optB88-vdW run on chalcopyrite copper gallium diselenide finished: unit-cell edge length a = 5.677 Å, lattice parameter c = 11.255 Å; vs measured: a = 5.618, c = 11.01 Å (chalcopyrite, 298 K)
HSEsol run on chalcopyrite AgGaS2 (I-42d) finished: ε(0) = 8.4; vs measured: static permittivity = 8.37 (chalcopyrite)
optB86b-vdW run on cubic potassium niobate finished: elastic tensor component C33 = 407 GPa, elastic tensor component C44 = 94.9 GPa, elastic tensor component C66 = 94.9 GPa; vs measured: C44 = 90 GPa (cubic, high-temperature cubic phase)
RPBE run on ammonium chloride (NH₄Cl) (P4̄3m) finished: elastic tensor component C33 = 35.9 GPa, elastic tensor component C44 = 2.7 GPa, elastic tensor component C66 = 2.7 GPa
DFT (r2SCAN) run on cubic cadmium fluoride finished: ΔH_f = -2.49 eV/atom; vs measured: formation enthalpy = -700.4 kJ/mol (C1 (fluorite), 298.15 K)
optB88-vdW run on TaMn₂ (P6₃/mmc) finished: unit-cell edge length a = 4.790 Å, lattice parameter c = 7.903 Å; vs measured: a = 4.858, c = 7.956 Å (MgZn2 type (C14))
B3LYP run on spinel CdCr2Se4 (Fd-3m) finished: elastic tensor component C33 = 92.4 GPa, elastic tensor component C44 = 38.2 GPa, elastic tensor component C66 = 38.2 GPa
PBE+D3 run on sodium lutetium sulfide (NaLuS₂) (R3̄m) finished: ΔH_f = -1.92 eV/atom